{"compound": "gaseous Ta(NEtMe)", "system": "name: (ethylmethylamido)tantalum", "method": "PBE0-D3(BJ)//ωB97X-D3(BJ)", "quintet–triplet electronic energy gap (EQ − ET) [eV]": 0.15}
{"compound": "anation of [Bi(H2O)8]³⁺ by NO3⁻ in aqueous medium to yield [Bi(NO3)(H2O)7]²⁺ and H2O", "system": "ligand, in any protonation state: nitrate", "method": "PBE0-D3(BJ)/SMD//B3LYP-D4 with no outer waters", "remark": "the same calculation in ωB97M-V/SMD missed its lab check; the method's mean absolute error on like measurements is 8.8 log units", "log₁₀ K_bind (25 °C)": 2.3}
{"compound": "low-density a-InGaZnO4 model with ρ = 5.53 g·cm⁻³", "system": "O atom (bonded to 2 Ga and 1 Zn at 1.80 to 2.03 Å), defect-free, quenched sample 1", "method": "DFT-r2SCAN", "remark": "such values missed their lab check; a learned potential made the glass", "nuclear quadrupole coupling constant C_Q of ¹⁷O [MHz]": 4.62, "EFG tensor asymmetry": 0.54}
{"compound": "α-cristobalite SiO2(101) with 4.9 single silanols per nm²", "system": "reaction O-Hf(OEt)3* → O-Hf(OH)(OEt)2* + CH2=CH2 (alkene elimination; following O-H* + Hf(OEt)4 → O-Hf(OEt)3* + EtOH; the grafted Hf is bonded to one O and one OH of the surface), 1.63 nm² cell", "method": "rev-vdW-DF2//r2SCAN+rVV10", "remark": "not checked against measurements", "Ea from an intermediate [eV]": 2.05, "backward barrier from the adsorbed products [eV]": 1.03}
{"compound": "otherwise H-terminated Si(110)", "system": "band of the Si-H stretch of SiH bonded to three Si (one mode per cell) at the reacting site after the step SiH3* → SiH* + H2(g) (at two bonded surface atoms (Ge-SiH3 and Ge-H)), 1.3 nm² cell", "method": "DFT-PBEsol", "remark": "not checked against measurements; the product may have lower forms; rough, from few k-points", "infrared intensity per cell, sum of the two in-plane polarizations [km/mol]": 54}
{"compound": "zirconium monosilicide", "space_group": "Cmcm, orthorhombic", "system": "vacant silicon site", "method": "r2SCAN + dilute-defect thermodynamics", "remark": "not checked against measurements", "effective defect formation energy in the stoichiometric compound at low temperature [eV]": 2.27}
{"compound": "OH-terminated amorphous Ta2O5 (4.7 OH nm⁻²)", "system": "reaction OH* + AcOH → OAc* + H2O (AcOH = acetic acid), 1.27 nm² cell, gas at 10 Pa", "method": "transition-state theory on ωB97M-V//r2SCAN+rVV10", "remark": "r2SCAN+rVV10 missed its lab check on sticking probabilities; an approximate top, which may be no true saddle; an upper limit; one patch of a glass that a learned potential made; the slab has a lower form; with estimated vibrations", "base-10 logarithm of the per-site net rate in s⁻¹ at 150 °C, assuming no competing reactions": 3.3, "base-10 logarithm of the per-site net rate in s⁻¹ at 250 °C, assuming no competing reactions": 4.5, "base-10 logarithm of the per-site net rate in s⁻¹ at 350 °C, assuming no competing reactions": 4.4, "base-10 logarithm of the per-site net rate in s⁻¹ at 450 °C, assuming no competing reactions": 4.4}
{"compound": "gaseous MoO2Cl2(py)", "system": "name: dichlorodioxo(pyridine)molybdenum", "method": "ωB97M-V without VV10//ωB97X-D3(BJ)", "remark": "not checked against measurements", "mean static electronic polarizability ⟨α⟩ [Å3]": 20.7}
{"compound": "(10-10) 180° domain wall in wurtzite AlN", "system": "the zigzag inversion boundary IDB*, at +2% biaxial strain across the polar axis", "method": "DFT-PBEsol", "remark": "not checked against measurements", "areal energy density of the domain wall [mJ/m²]": 226.5, "energy barrier for domain-wall motion by one step, per unit area [mJ/m²]": 390.2, "ΔP (across the wall) [μC cm⁻²]": 247.8}
{"compound": "amorphous indium gallium oxide with an atomic In:Ga ratio of 2:1", "system": "O atom (bonded to 4 In at 2.08 to 2.28 Å), defect-free, quenched sample 1", "method": "HSE06 on r2SCAN geometries", "remark": "such values missed their lab check; a learned potential made the glass", "nuclear quadrupole coupling constant C_Q of ¹⁷O [MHz]": -2.48}
{"compound": "gas-phase reaction Si(NMe2)3(OMe) → Si(NMe2)3 + OMe", "method": "a collision-limit estimate on PBE0-D3(BJ)", "remark": "not checked against measurements", "log₁₀ of the upper-bound high-pressure-limit rate coefficient in s⁻¹ at 200 °C": -32.4, "log₁₀ of the upper-bound high-pressure-limit rate coefficient in s⁻¹ at 300 °C": -23.3, "log₁₀ of the upper-bound high-pressure-limit rate coefficient in s⁻¹ at 400 °C": -16.9}
{"compound": "isolated Cl⁰–Tc⁰ atom pair", "system": "lowest electronic state found, relative to the separate atoms", "method": "scalar-relativistic MP2", "remark": "not checked against measurements", "pair interaction energy at an interatomic distance of 0.7 Å [eV]": 469.6, "pair interaction energy at an interatomic distance of 0.8 Å [eV]": 292.4, "pair interaction energy at an interatomic distance of 0.9 Å [eV]": 178.1, "pair interaction energy at an interatomic distance of 1 Å [eV]": 109.1, "pair interaction energy at an interatomic distance of 1.1 Å [eV]": 68.62, "pair interaction energy at an interatomic distance of 1.2 Å [eV]": 42.63}